DFT results

## β-lithium aluminide in Fd-3m
PET-MAD-S 1.6 (machine-learned potential) results
longitudinal acoustic velocity (polycrystalline average): 7.389 km s⁻¹
polycrystalline shear wave velocity: 4.639 km s⁻¹
Θ_D (elastic): 604.8 K

## zinc-blende CdS in F-43m
PET-OMAD-S (machine-learned potential) results
longitudinal acoustic velocity (polycrystalline average): 4.114 km s⁻¹
polycrystalline shear wave velocity: 1.845 km s⁻¹
Θ_D (elastic): 212.7 K
observed: CdS (P63mc): longitudinal speed of sound = 4.5 km/s (300 K), transverse speed of sound = 1.8 km/s (300 K); CdS (hexagonal, P63mc): Debye temperature = 215 K